DFT results

Sr₂Au₇Sn in No. 115 / r²SCAN / plasma frequency 4.30 eV / rms band velocity at the Fermi level 7.84 ×10⁵ m/s / ρλ 21.7 ×10⁻¹⁶ Ω m² / smallest intraband plasma frequency 3.33 eV / plasma frequency along the direction where it is highest 4.70 eV / product of bulk resistivity and mean free path (ρ_0λ) along the optimal axis 18.1 ×10⁻¹⁶ Ω m²
Mn₂Ni₃Ir₃ in No. 47 / r²SCAN / plasma frequency 4.30 eV / rms band velocity at the Fermi level 3.20 ×10⁵ m/s / ρλ 9.74 ×10⁻¹⁶ Ω m² / smallest intraband plasma frequency 3.00 eV / plasma frequency along the direction where it is highest 4.91 eV / product of bulk resistivity and mean free path (ρ_0λ) along the optimal axis 7.71 ×10⁻¹⁶ Ω m²